Calculated properties

Q: What does N12-SX give for HfNb in Cmmm?
A: The DOS near E_F (about ±0.2 eV) is 1.181 states/eV per atom and the mean carrier speed at the Fermi energy is 5.284 10⁵ m/s.

Q: What does GGA-PBEsol give for AlNiSb in F-43m, no. 216?
A: The lowest optical phonon frequency at Γ (imaginary shown as negative) is 205.1 cm^-1.

Q: What does GGA-PBEsol give for ZnAl2SnN4 in I-42m?
A: The compression modulus is 174 GPa.

Q: What does HSE06 give for ZrAg2SeTe2 in Cmc21, no. 36 (remark: doubtful)?
A: The conduction-band effective mass is 0.44 m₀.

Q: What does r²SCAN give for CuRu3V2 in P4/mmm, no. 123?
A: The ρλ product along [001] is 22.76 10⁻¹⁶ Ω m².

Task: estimate the mTASK result for Cu2BaSiS4 in I-42m, no. 121.
Answer: conduction-band effective mass 0.32 m₀

Q: What does OFR2 give for Nb6InSn in Pm-3 (-2% uniaxial strain along [001])?
A: The calculated E_g is 0.00 eV.

Q: What does optB86b-vdW give for wolframite-type InVO4 in P2/c (+1.5% biaxial strain in the (100) plane, other dimensions held)?
A: The calculated direct band gap is 1.556 eV.

Task: estimate the PBEsol+D3(BJ) result for ordered Rb0.5K0.5HCl2 in I422, no. 97.
Answer: calculated E_g 5.36 eV

Q: What does GGA-PBEsol give for AgYCaSe3 in Cmcm, no. 63?
A: The volume per atom is 23.5 Å3/atom.

Task: estimate the HSE06 result for Cs2SeI4 in I4/mmm (+1.2% biaxial strain in the (001) plane).
Answer: calculated E_g 2.58 eV

Q: What does r²SCAN give for Al2Y2Sc3N7 in R-3m, no. 166?
A: The conduction-band effective mass is 0.30 m₀.